Task: estimate the PBEsol ΔSCF on r2SCAN geometries result for Ta on Hf's site next to a vacancy of Hf in HfZrO4 [Pc] (polar orthorhombic phase, Hf and Zr in alternate (001) planes, charge -1, atom: Ta with 7 O at 1.95 to 2.19 Å, part of the defect) (remark: such values missed their lab check, which had only other elements; the frozen core may make Ta's shifts 10 to 20% too large).
Answer: core-level Ta 4f binding-energy shift (relative to Ta on Hf's site at charge +1) -0.54 eV

Task: estimate the HSE06 ΔSCF on r2SCAN geometries result for a pair made of Ta on the Zr site and Hf on the Zr site in monoclinic zirconia (charge +1, atom: Ta with 7 O at 1.94 to 2.22 Å, part of the defect) (remark: such values missed their lab check, which had only other elements; the frozen core may make Ta's shifts 10 to 20% too large).
Answer: core-level Ta 4f binding-energy shift (relative to Ta on Zr's site at charge +1) -0.01 eV